Relaxed structures from a DFT study of these cases:
- an O vacancy with added H near the interface of HfO2/SiO2 on Si(001)
- an O vacancy near the interface of HfO2/SiO2 on Si(001)

They can include metastable forms and reference structures, such as a clean host or a free molecule. Learned potentials proposed many of the starting structures, and made any amorphous part.

A periodic cell (H5Hf33O129Si122, net moment 1 μB), relaxed in HSE06:
289
Lattice="10.8885 0 0 0 10.8885 0 1.0762 -0.3654 37.9438" pbc="T T T"
O 2.844 2.709 0.156
O 8.309 8.098 0.211
Si 4.021 3.833 0.292
Si 9.451 9.251 0.266
Si 1.584 1.713 0.42
Si 1.991 7.038 0.371
Si 4.087 9.376 0.422
Si 7.188 6.96 0.496
Si 7.496 1.782 0.575
Si 9.16 3.557 0.618
Si 0.228 8.128 1.54
Si 2.811 0.036 1.618
Si 8.467 -0.001 1.71
Si 5.657 2.76 1.656
Si 3.009 5.446 1.711
Si 5.615 8.178 1.738
Si 0.086 2.744 1.85
Si 8.288 5.369 1.798
Si 4.253 1.361 2.975
Si 9.768 6.777 2.99
Si 1.51 9.513 2.994
Si 7.015 9.556 3.039
Si 1.542 4.142 3.061
Si 4.321 6.785 3.118
Si 9.765 1.275 3.186
Si 6.906 4.086 3.153
Si 5.61 0.007 4.375
Si 2.906 2.722 4.364
Si 8.329 2.687 4.427
Si 0.193 5.47 4.429
Si 8.383 8.147 4.354
Si 2.892 8.17 4.375
Si 5.618 5.446 4.521
Si 0.234 10.816 4.484
Si 4.263 9.523 5.75
Si 6.959 1.344 5.769
Si 1.583 1.355 5.771
Si 4.225 4.063 5.79
Si 9.71 4.073 5.76
Si 1.544 6.828 5.769
Si 7.032 6.816 5.781
Si 9.709 9.479 5.781
Si 2.926 0 7.14
Si 8.338 -0.023 7.098
Si 5.611 2.709 7.121
Si 11.078 2.708 7.113
Si 8.361 5.43 7.139
Si 2.883 5.453 7.119
Si 11.065 8.14 7.145
Si 5.639 8.167 7.116
Si 9.692 1.344 8.457
Si 4.288 1.359 8.504
Si 1.533 4.096 8.472
Si 6.972 4.062 8.477
Si 4.269 6.79 8.47
Si 9.706 6.788 8.51
Si 1.541 9.513 8.474
Si 7.001 9.522 8.481
Si 5.665 -0.004 9.839
Si 11.029 -0.039 9.807
Si 8.319 2.686 9.83
Si 2.929 2.767 9.814
Si 5.62 5.424 9.836
Si 11.054 5.422 9.849
Si 2.921 8.164 9.823
Si 8.338 8.157 9.858
Si 1.535 1.362 11.049
Si 9.649 4.069 11.175
Si 1.539 6.806 11.164
Si 6.955 6.794 11.198
Si 4.323 9.511 11.17
Si 9.678 9.521 11.244
Si 6.999 1.327 11.255
Si 4.289 4.087 11.25
Si 2.946 0.07 12.373
Si 11.03 2.637 12.403
Si 2.907 5.503 12.547
Si 11.089 8.161 12.545
Si 5.654 2.697 12.621
Si 8.305 5.455 12.56
Si 5.645 8.146 12.609
Si 8.299 -0.064 12.678
Si 1.5 4.026 13.673
Si 1.648 9.594 13.72
Si 4.261 1.29 13.902
Si 9.759 1.308 13.902
Si 9.705 6.816 13.904
Si 6.989 4.084 13.989
Si 4.179 6.894 13.995
Si 6.978 9.43 14.125
Si 2.615 2.517 15.029
Si 10.911 5.176 15.029
Si 0.551 0.187 15.137
Si 8.711 2.955 15.166
Si 5.736 5.678 15.163
Si 3.262 8.763 15.192
Si 5.084 10.374 15.202
Si 8.291 7.882 15.48
O 1.553 1.399 15.576
O 9.809 4.09 15.633
H 7.168 6.81 15.617
H 0.81 5.792 16.118
O 3.053 3.344 16.361
O 8.186 2.188 16.51
O 11.204 10.256 16.544
H 5.354 -0.087 16.605
O 5.286 5.557 16.732
O 2.494 8.668 16.671
O 8.929 8.123 16.99
Si 1.304 9.399 17.521
Si 2.619 3.435 17.916
O 6.504 3.582 17.863
Si 7.884 2.746 17.997
O 10.076 5.956 17.999
O 1.099 4.03 18.063
Si 5.375 4.71 18.097
Si 9.828 7.541 18.219
O 11.256 8.297 18.244
O 9.248 3.515 18.463
O 3.866 4.287 18.542
O 2.71 1.971 18.571
Si 10.529 4.527 18.637
O 1.998 10.328 18.65
O 7.476 1.555 18.984
O 5.989 5.593 19.303
Si 2.097 0.816 19.502
O 9.047 7.769 19.648
O 0.593 1.313 19.881
O 6.698 10.107 19.979
O 10.731 4.749 20.212
Si 7.561 0.579 20.255
O 9.158 0.295 20.432
O 2.959 0.629 20.849
Si 6.401 5.211 20.822
Si 10.422 1.065 21.048
O 7.838 4.556 21.107
Si 9.215 8.012 21.243
Hf 6.017 8.828 21.301
O 5.285 4.191 21.439
O 6.391 6.685 21.516
O 10.366 8.98 21.634
O 7.105 1.228 21.651
O 3.259 5.794 21.673
Hf 9.734 4.492 21.831
O 10.055 2.441 21.899
O 4.173 8.258 21.878
O 9.337 6.6 22.086
O 1.576 7.745 22.149
O 7.865 8.581 22.051
O 2.862 3.183 22.172
Si 3.896 4.404 22.2
O 11.079 0.313 22.326
Si 3.034 7.225 22.373
O 5.434 10.285 22.581
Hf 3.151 1.071 22.765
Hf 0.72 9.27 23.136
O 11.292 4.834 23.156
Hf 7.589 6.66 23.337
O 2.619 9.996 23.279
Hf 6.596 0.873 23.534
O 4.903 1.959 23.576
O 1.606 1.85 23.726
O 6.482 5.034 23.833
Hf 10.455 1.574 23.946
O 3.851 4.633 23.853
O 8.424 2.011 24.012
O 8.868 4.892 23.955
O 3.363 7.246 24.046
O 5.893 7.634 24.057
Hf 4.459 9.226 24.135
Hf 1.858 3.859 24.185
Hf 10.436 6.063 24.734
O 11.478 7.858 24.662
O 10.655 10.642 24.731
O 8.74 7.467 24.792
O 6.237 10.179 24.899
Hf 7.513 3.634 25.023
Hf 5.054 5.944 24.997
O 3.73 0.352 25.079
O 11.018 3.087 25.261
O 6.587 1.702 25.532
O 1.386 5.511 25.462
Hf 4.548 2.211 25.712
O 2.727 3.033 25.898
O 5.595 4.032 25.937
Hf 2.169 7.342 26.015
O 3.721 8.799 26.033
O 6.709 6.29 26.335
O 3.764 6.05 26.512
O 8.624 9.79 26.526
O 9.799 6.019 26.611
Hf 6.842 -0.223 26.761
Hf 8.312 7.602 26.791
Hf 10.542 10.454 26.789
O 1.471 0.796 26.86
O 7.995 3.775 26.919
O 1.292 9.143 26.877
Hf 3.033 10.493 26.921
O 9.941 1.479 27.048
Hf 0.946 2.732 27.164
O 4.703 0.924 27.356
O 6.519 8.846 27.568
Hf 6.519 4.938 27.903
O 9.983 7.951 28.03
O 1.954 6.924 28.07
O 7.271 1.159 28.188
O 10.396 3.933 28.207
O 2.249 3.804 28.323
Hf 8.883 2.518 28.387
O 4.916 3.702 28.474
Hf 3.387 5.487 28.497
O 8.034 6.191 28.551
Hf 9.966 5.875 28.752
O 5.224 6.418 28.849
O 2.782 9.737 28.882
O 10.632 10.347 28.867
Hf 0.84 8.528 28.98
Hf 5.602 1.9 29.206
O 0.927 1.885 29.361
O 7.304 3.481 29.415
Hf 5.773 8.355 29.395
O 5.412 10.506 29.655
O 3.736 1.528 29.902
O 11.076 6.95 30.114
Hf 2.36 2.988 30.206
O 9.275 1.887 30.273
O 2.901 5.122 30.378
O 7.38 8.226 30.38
Hf 3.619 10.388 30.532
Hf 10.898 0.5 30.585
O 9.547 4.66 30.764
O 4.423 8.504 30.904
O 0.903 9.372 30.886
O 5.858 2.506 31.25
Hf 7.933 3.254 31.405
O 1.946 0.86 31.605
O 1.069 3.701 31.667
Si 7.719 8.417 31.945
Si 10.589 4.507 31.977
O 3.515 3.401 32.063
O 7.075 4.932 32.093
Hf 11.166 7.876 32.144
O 9.178 7.853 32.196
O 9.885 0.106 32.276
O 2.406 7.227 32.26
O 7.473 9.961 32.324
Si 4.83 2.606 32.515
Hf 2.524 5.201 32.46
O 7.823 1.716 32.633
O 11.249 5.825 32.618
O 3.211 9.851 32.703
O 6.516 7.599 32.764
Si 8.418 0.257 32.928
O 4.248 1.127 32.875
O 4.736 5.966 32.95
Si 2.739 0.483 32.996
Hf 4.062 7.967 32.967
O 9.784 3.601 33.089
Si 6.384 5.95 33.101
O 5.426 3.309 33.858
O 11.18 8.717 33.938
O 1.915 0.786 34.312
O 2.444 5.218 34.418
O 8.268 0.072 34.549
O 7.186 5.845 34.515
Si 9.988 3.438 34.748
O 3.42 7.63 34.82
O 11.51 2.883 35.097
O 3.483 2.519 35.341
O 8.796 2.504 35.264
O 9.627 4.906 35.303
O 9.258 7.455 35.254
Si 5.107 2.782 35.383
Si 2.447 6.466 35.44
Si 10.749 8.135 35.369
O 6.202 1.565 35.516
Si 1.951 1.946 35.455
Si 8.479 6.056 35.486
Si 7.813 1.242 35.563
O 11.829 6.99 35.728
O 5.426 3.777 36.634
O 10.791 9.208 36.617
O 1.86 1.245 36.91
O 2.863 5.893 36.902
O 7.849 5.993 36.979
O 8.144 0.785 37.064
H 10.71 3.609 37.228
H 5.809 9.584 37.154
O 4.077 7.883 37.896

A periodic cell (H5Hf33O129Si122, charge -1), relaxed in HSE06:
289
Lattice="10.8885 0 0 0 10.8885 0 1.0762 -0.3654 37.9438" pbc="T T T"
O 2.833 2.725 0.146
O 8.293 8.115 0.194
Si 4.013 3.843 0.294
Si 9.443 9.261 0.264
Si 1.578 1.724 0.425
Si 1.981 7.049 0.378
Si 4.072 9.39 0.422
Si 7.18 6.973 0.495
Si 7.486 1.794 0.583
Si 9.149 3.571 0.62
Si 0.215 8.141 1.545
Si 2.801 0.05 1.623
Si 8.46 0.011 1.713
Si 5.647 2.774 1.661
Si 3.004 5.459 1.715
Si 5.604 8.193 1.734
Si 0.077 2.759 1.849
Si 8.278 5.386 1.798
Si 4.239 1.379 2.981
Si 9.751 6.795 2.997
Si 1.496 9.532 2.998
Si 7 9.571 3.039
Si 1.529 4.16 3.063
Si 4.314 6.805 3.122
Si 9.755 1.294 3.188
Si 6.895 4.107 3.157
Si 5.596 0.025 4.376
Si 2.891 2.741 4.371
Si 8.318 2.708 4.43
Si 0.18 5.488 4.433
Si 2.88 8.19 4.378
Si 8.363 8.166 4.362
Si 5.612 5.471 4.53
Si 0.222 10.837 4.491
Si 1.568 1.378 5.784
Si 6.943 1.367 5.767
Si 4.212 4.088 5.788
Si 9.697 4.093 5.768
Si 7.019 6.842 5.804
Si 1.529 6.85 5.77
Si 4.247 9.546 5.755
Si 9.688 9.503 5.781
Si 2.911 0.022 7.15
Si 8.318 0.004 7.099
Si 5.596 2.736 7.117
Si 11.062 2.733 7.128
Si 2.869 5.476 7.118
Si 5.617 8.198 7.133
Si 11.043 8.162 7.141
Si 8.357 5.452 7.155
Si 4.273 1.393 8.506
Si 9.666 1.367 8.466
Si 1.523 4.127 8.481
Si 6.954 4.085 8.479
Si 4.238 6.816 8.479
Si 9.706 6.814 8.529
Si 1.509 9.536 8.472
Si 6.984 9.559 8.493
Si 11 -0.021 9.813
Si 8.3 2.717 9.842
Si 2.916 2.796 9.823
Si 5.601 5.452 9.833
Si 2.865 8.179 9.828
Si 5.648 0.046 9.851
Si 11.068 5.457 9.879
Si 8.322 8.185 9.861
Si 1.505 1.393 11.041
Si 4.269 9.547 11.126
Si 9.639 4.107 11.172
Si 1.523 6.842 11.245
Si 6.938 6.818 11.191
Si 6.981 1.374 11.286
Si 4.275 4.125 11.259
Si 9.662 9.532 11.261
Si 2.901 0.086 12.357
Si 11.013 2.673 12.403
Si 5.586 8.201 12.534
Si 2.94 5.537 12.609
Si 8.329 5.511 12.551
Si 10.993 8.142 12.626
Si 8.265 -0.058 12.678
Si 5.643 2.771 12.654
Si 1.458 4.087 13.686
Si 1.605 9.604 13.71
Si 4.211 1.334 13.864
Si 9.734 1.326 13.886
Si 7.005 4.191 14.003
Si 4.277 6.934 14.04
Si 9.511 6.914 14.046
Si 6.892 9.424 14.065
Si 2.571 2.542 15
Si 10.837 5.258 15.008
Si 0.522 0.21 15.124
Si 8.703 2.993 15.141
Si 5.04 10.424 15.147
Si 3.241 8.79 15.168
Si 6.086 6.005 15.266
O 1.518 1.427 15.571
O 9.815 4.098 15.64
Si 7.692 7.802 15.702
H 0.779 5.835 16.093
O 3.097 3.317 16.335
H 5.347 -0.038 16.542
O 8.194 2.198 16.484
O 11.166 10.29 16.537
O 2.452 8.681 16.644
O 5.405 5.594 16.728
H 6.649 8.367 16.675
O 8.863 7.82 16.948
Si 1.249 9.39 17.487
Si 2.697 3.395 17.89
O 6.589 3.603 17.918
Si 7.939 2.72 17.985
O 1.178 3.97 18.08
Si 5.446 4.731 18.067
O 10.166 5.871 18.076
Si 9.802 7.442 18.18
O 11.184 8.291 18.191
O 9.33 3.421 18.485
O 3.943 4.26 18.5
O 2.784 1.928 18.557
O 1.945 10.3 18.647
Si 10.609 4.438 18.657
O 7.515 1.513 18.959
O 6 5.6 19.323
Si 2.117 0.791 19.471
O 9.062 7.69 19.654
O 0.635 1.339 19.887
O 6.747 10.075 19.979
Si 7.603 0.554 20.235
O 10.803 4.631 20.246
O 9.201 0.274 20.433
O 2.977 0.588 20.827
Si 6.417 5.176 20.819
Si 10.464 1.047 21.04
O 7.86 4.529 21.114
Si 9.239 7.958 21.232
Hf 6.053 8.779 21.264
O 5.308 4.147 21.443
O 6.398 6.637 21.546
O 7.138 1.203 21.635
O 10.371 8.944 21.648
O 3.286 5.761 21.675
Hf 9.756 4.453 21.824
O 10.073 2.398 21.924
O 4.208 8.226 21.907
O 7.883 8.523 22.044
O 9.371 6.558 22.105
O 1.606 7.717 22.139
O 2.871 3.154 22.163
Si 3.916 4.366 22.194
O 11.135 0.284 22.31
Si 3.06 7.19 22.373
O 5.492 10.227 22.564
Hf 3.149 1.041 22.733
Hf 0.745 9.24 23.122
O 11.307 4.805 23.165
Hf 7.606 6.616 23.335
O 2.649 9.967 23.271
Hf 6.615 0.84 23.507
O 4.91 1.906 23.551
O 1.625 1.826 23.731
O 6.497 4.99 23.843
Hf 10.475 1.543 23.936
O 3.871 4.586 23.853
O 8.442 1.974 24.018
O 8.882 4.857 23.974
O 3.378 7.201 24.047
O 5.913 7.589 24.081
Hf 4.491 9.183 24.112
Hf 1.873 3.831 24.183
Hf 10.451 6.038 24.727
O 11.5 7.83 24.654
O 10.672 10.609 24.723
O 8.753 7.439 24.794
O 6.248 10.152 24.892
Hf 7.53 3.597 25.026
Hf 5.068 5.905 25.001
O 3.739 0.325 25.087
O 11.032 3.053 25.262
O 6.592 1.672 25.518
O 1.397 5.482 25.466
Hf 4.555 2.176 25.689
O 2.739 3.008 25.903
O 5.609 3.997 25.952
Hf 2.185 7.316 26.01
O 3.733 8.771 26.019
O 6.721 6.263 26.345
O 3.778 6.02 26.516
O 8.636 9.765 26.52
O 9.814 5.998 26.61
Hf 6.857 -0.242 26.747
Hf 8.325 7.575 26.785
Hf 10.557 10.427 26.781
O 1.482 0.769 26.862
O 8.008 3.749 26.925
O 1.306 9.118 26.873
Hf 3.049 10.467 26.907
O 9.952 1.451 27.05
Hf 0.96 2.706 27.16
O 4.713 0.911 27.354
O 6.523 8.834 27.566
Hf 6.531 4.914 27.907
O 9.996 7.931 28.025
O 1.966 6.901 28.069
O 7.279 1.138 28.183
O 10.408 3.908 28.206
O 2.256 3.785 28.326
Hf 8.895 2.492 28.386
O 4.923 3.695 28.496
Hf 3.401 5.465 28.499
O 8.05 6.166 28.555
Hf 9.981 5.853 28.745
O 5.236 6.405 28.853
O 2.797 9.711 28.879
O 10.645 10.325 28.865
Hf 0.854 8.507 28.975
Hf 5.608 1.878 29.203
O 0.936 1.864 29.364
O 7.315 3.455 29.416
Hf 5.778 8.344 29.391
O 5.418 10.496 29.661
O 3.741 1.511 29.902
O 11.086 6.932 30.111
Hf 2.367 2.972 30.206
O 9.284 1.863 30.274
O 2.902 5.107 30.381
O 7.388 8.22 30.375
Hf 3.621 10.372 30.53
Hf 10.906 0.479 30.582
O 9.556 4.639 30.761
O 4.431 8.491 30.905
O 0.917 9.354 30.883
O 5.865 2.487 31.251
Hf 7.94 3.235 31.403
O 1.953 0.843 31.607
O 1.076 3.682 31.671
Si 7.727 8.401 31.941
Si 10.596 4.49 31.977
O 3.522 3.386 32.062
O 7.081 4.915 32.089
Hf 11.174 7.86 32.141
O 9.185 7.835 32.187
O 9.893 0.088 32.279
O 2.412 7.212 32.26
O 7.483 9.943 32.332
Si 4.838 2.592 32.516
Hf 2.53 5.185 32.463
O 7.831 1.699 32.631
O 11.256 5.809 32.616
O 3.218 9.837 32.706
O 6.524 7.582 32.756
Si 8.428 0.241 32.933
O 4.254 1.114 32.88
O 4.743 5.951 32.948
Si 2.746 0.47 32.998
Hf 4.069 7.953 32.965
O 9.786 3.59 33.089
Si 6.39 5.934 33.097
O 5.431 3.3 33.857
O 11.181 8.71 33.931
O 1.919 0.777 34.312
O 2.451 5.212 34.421
O 7.192 5.833 34.51
O 8.273 0.066 34.554
Si 9.99 3.432 34.75
O 3.426 7.622 34.818
O 11.512 2.876 35.091
O 9.261 7.45 35.243
O 3.484 2.513 35.333
O 8.794 2.5 35.259
O 9.629 4.902 35.299
Si 5.108 2.779 35.385
Si 2.45 6.462 35.443
Si 10.751 8.133 35.366
O 6.202 1.56 35.513
Si 1.954 1.939 35.455
Si 8.482 6.053 35.486
Si 7.814 1.238 35.567
O 11.831 6.987 35.718
O 5.425 3.778 36.63
O 10.792 9.207 36.609
O 1.859 1.243 36.909
O 2.86 5.897 36.907
O 7.848 5.996 36.974
O 8.142 0.791 37.069
H 10.692 3.614 37.224
H 5.787 9.598 37.15
O 4.059 7.898 37.892
